DFT results

[PBEsol on HSE06 geometries] β-gallium oxide, Be replacing Ga adjacent to Mg replacing Ga, charge -1, spin 1/2, on the Ga site with 4 O at a mean 1.84 Å and the Ga site with 6 O at a mean 2.00 Å, about C1 symmetry, nucleus: Ga with 4 O at 1.81 to 1.91 Å, 1.91 Å from the atom with the most spin: ⁶⁹Ga quadrupolar coupling constant C_Q = 24.2 MHz, Voronoi spin population of the atom = -0.005 electrons
[r²SCAN on HSE06 geometries] gallium nitride, Li replacing Ga adjacent to Mg replacing Ga, charge -1, spin 1, about Cs symmetry, nucleus: Ga with 4 N at 1.92 to 1.96 Å, 1.92 Å from the atom with the most spin, mean of 2 alike: ⁶⁹Ga quadrupolar coupling constant C_Q = 10.2 MHz, Voronoi spin population of the atom = -0.006 electrons
[r²SCAN on HSE06 geometries] rutile titanium dioxide [#136], Ga replacing Ti adjacent to Ga replacing Ti, charge -1, spin 1/2, about C2 symmetry, nucleus: Ga with 6 O at 1.93 to 2.04 Å, part of the defect, 2.04 Å from the atom with the most spin, mean of 2 alike (remark: this charge is never the stable one): ⁶⁹Ga quadrupolar coupling constant C_Q = -10.3 MHz, Voronoi spin population of the atom = -0.007 electrons
[DD-PBE0 on HSE06 geometries] α-alumina [#167], C replacing O adjacent to Ga replacing Al, charge +3, spin 1/2, about C1 symmetry, nucleus: Ga with 5 O at 1.91 to 2.05 Å and 1 C at 2.12 Å, part of the defect, 2.12 Å from the atom with the most spin: ⁶⁹Ga quadrupolar coupling constant C_Q = 19.3 MHz, Voronoi spin population of the atom = 0.033 electrons
[r²SCAN on HSE06 geometries] 4H-silicon carbide, Ga replacing Si adjacent to Ga replacing Si, 4H polytype, charge -1, spin 1/2, on the hexagonal site of Si and the hexagonal site of Si, about Cs symmetry, nucleus: Ga with 4 C at 1.98 to 2.03 Å, part of the defect, 2.01 Å from the atom with the most spin, mean of 2 alike: ⁶⁹Ga quadrupolar coupling constant C_Q = 24.3 MHz, Voronoi spin population of the atom = 0.025 electrons
[HSE06] aluminum nitride, Ga replacing Al adjacent to Zn replacing Al, charge 0, spin 1/2, about Cs symmetry, nucleus: Ga with 4 N at 1.94 to 1.95 Å, part of the defect, 4.9 Å from the atom with the most spin: ⁶⁹Ga quadrupolar coupling constant C_Q = 3.96 MHz, η_EFG = 0.19, Voronoi spin population of the atom = 0.003 electrons, site-projected net spin of p character (PAW sphere) = 0.003 electrons, d-orbital spin population in the atom's PAW sphere = 0.002 electrons